DFT results

At the rev-vdW-DF2 level, CoCp(CO)2 adsorbed on Ir(111), with a quarter layer of O in fcc hollows (2×2) (coverage 0.98 per nm², intact) (remark: partly dissociated, with a bond stretched by over 18%; at best metastable, as a reacted form is lower in r2SCAN+rVV10; a bond of the surface opens) shows a shortest bond length between an C atom of the adsorbate and an Ir atom of the surface of 1.97 Å.